Calculated properties

Formula; Space group; System; Functional; Average nearest-neighbor distance [Å]; Mean distance between the vanadium site and the 12 closest atoms [Å]
VPd2; Immm; on the lattice of TaPd2; DFT (PBEsol); 2.726; 2.779